Crystal & Case & Method & Remark & Result \\
\hline
fluorinated monoclinic HfO2(-111), with 18.3 F per nm² & C atom (bonded to 2 O and C) of intact adsorbed EtCOOH, coverage 0.76 per nm² & PBEsol ΔSCF on r²SCAN+rVV10 geometries & not checked against measurements; the surface is metastable, as it has a lower form; a bond of the surface opens; less sure, as electrons probably drifted into a level that the hole pulls down & C 1s core-level shift relative to C bonded to 2 O and C in gas-phase EtCOOH 0.92 eV \\
hydroxylated monoclinic ZrO2(-111), with 4.5 bridging OH per nm² & C atom (bonded to H and 2 N) of intact adsorbed imidazole, coverage 0.75 per nm² & r²SCAN ΔSCF on r²SCAN+rVV10 geometries & not checked against measurements & core-level C 1s binding-energy shift (relative to C bonded to H and 2 N in gaseous imidazole) -0.38 eV; initial-state part of the C 1s shift (relative to C bonded to H and 2 N in gaseous imidazole) 0.95 eV; final-state (screening) part of the C 1s shift (relative to C bonded to H and 2 N in gaseous imidazole) -1.33 eV \\
bare α-Al2O3(0001) & C atom (bonded to 3 H and N; C-N 1.45 Å; one of 8 alike) of intact adsorbed Ta(NMe2)5, coverage 0.73 per nm² & r²SCAN ΔSCF on r²SCAN+rVV10 geometries & not checked against measurements; partly dissociated, with a bond stretched by over 18%; at best metastable, as a reacted form is lower & C 1s XPS binding-energy shift relative to C bonded to 3 H and N in gas-phase pentakis(dimethylamino)tantalum -0.04 eV; initial-state part of the C 1s shift (relative to C bonded to 3 H and N in gaseous Ta(NMe2)5) 1.05 eV; final-state (screening) part of the C 1s shift (relative to C bonded to 3 H and N in gaseous Ta(NMe2)5) -1.09 eV \\
bare (0001) face of beta-Si$_3$N$_4$ & C atom (in C8H12Pt; bonded to 3 H and Pt; C-Pt 2.05 Å) of reacted Pt(MeCp)Me3 (split into C9H15Pt (on N and Si) and H (on N)), adsorbate coverage of 0.67 per nm² & HSE06 ΔSCF on r²SCAN+rVV10 geometries & not checked against measurements; the surface is metastable, as it has a lower form; other products may be lower & core-level C 1s binding-energy shift (relative to C bonded to 3 H and Pt in gaseous Pt(MeCp)Me3) 0.32 eV \\